First-principles data

[r²SCAN] BaCu2ZrS4 (Pc): theoretical density = 4.77 g/cm3, cohesive energy per atom = 4.73 eV/atom
[r²SCAN] PdK2F4 (No. 139): theoretical density = 3.40 g/cm3, energy relative to the most stable decomposition products = 13 meV per atom, cohesive energy per atom = 3.70 eV/atom
[PBE] Cs3LiAu4 (I-43m): theoretical density = 6.15 g/cm3, energy relative to the most stable decomposition products = 154 meV per atom, cohesive energy per atom = 2.21 eV/atom
[PBE] BiLuBa2O6 (No. 12): theoretical density = 7.87 g/cm3, energy relative to the most stable decomposition products = -80 meV per atom, cohesive energy per atom = 5.33 eV/atom
[r²SCAN+rVV10] AcLaCl6 (No. 147): theoretical density = 4.38 g/cm3, energy relative to the most stable decomposition products = 2 meV per atom, cohesive energy per atom = 4.91 eV/atom
[PBE] cinnabar HgTe (No. 152): theoretical density = 8.06 g/cm3, energy relative to the most stable decomposition products = 57 meV per atom, cohesive energy per atom = 1.41 eV/atom; vs experimental value: HgTe (F-43m): density = 8.17 g/cm³, cohesive energy = 1.6 eV per atom (298 K)
[r²SCAN] NbTa2O6 (No. 71): theoretical density = 7.68 g/cm3, energy relative to the most stable decomposition products = 18 meV per atom, cohesive energy per atom = 7.25 eV/atom
[r²SCAN] Th2MnN4 (No. 139): theoretical density = 10.53 g/cm3, cohesive energy per atom = 6.39 eV/atom